Computed values

formula	space group	case	theory	result
NbWPtAl5	Pmm2	-	PBEsol	average volume per atom 15.2 Å³/atom
VMoC	P3m1, No. 156	-	PBEsol	DOS within ~0.4 eV of EF 0.492 states/eV per atom
Sc4Y4As4BiSb3	R3m, No. 160	-	PBEsol	Debye temperature from elastic constants 304.6 K
YSc2N3 (001)	P4/nmm, No. 129	13.8 Å slab	r2SCAN+rVV10	EA 2.50 eV